Task: estimate the r²SCAN+rVV10 result for triclinic C18H12AuS12 (space group No. 2).
Answer: Bader volume averaged over Au sites 21.7 Å³, Bader volume averaged over C sites 9.4 Å³, Bader volume averaged over H sites 6.1 Å³ and Bader volume averaged over S sites 23.3 Å³

Q: What does DFT (r2SCAN) give for MgNi6Zn6 (space group Immm)?
A: The Bader volume averaged over Mg sites is 6.0 Å³, the Bader volume averaged over Ni sites is 13.0 Å³ and the Bader volume averaged over Zn sites is 13.7 Å³.